{"formula": "hexagonal holmium manganite", "sg": "P6_3cm, No. 185", "xc": "DFT (r2SCAN)", "remark": "4f moments left out; the magnetic order is undecided", "largest atomic magnetic moment [Bohr magnetons]": 3.17, "saturation magnetic polarisation J_s [T]": 0.26, "energetic preference for ferromagnetism over the lowest-lying alternative ordering [meV per magnetic atom]": -46}